First-principles data

Formula  Space group  Theory  Remark  Highest zone-center phonon frequency [cm⁻¹]
KSr₂IO₆  No. 14  DFT-r2SCAN  has imaginary modes; without LO-TO splitting  706
Si(CN2)2  Pn-3m  DFT-r2SCAN  has imaginary modes; without LO-TO splitting  2460
Ca2RhF8  C2/m  DFT-r2SCAN  without LO-TO splitting  646
palladium dioxide  No. 186  r²SCAN+rVV10  without LO-TO splitting  617
Ag₄Bi₂O₅  No. 52  DFT-r2SCAN  without LO-TO splitting  607
Ag₅(PO₄)Te  No. 129  DFT-r2SCAN  without LO-TO splitting  987
La₅Ti₂O₁₂  No. 12  DFT-r2SCAN  has imaginary modes; without LO-TO splitting  637
Ba3MgGeN4  Pnna  DFT-r2SCAN  without LO-TO splitting  635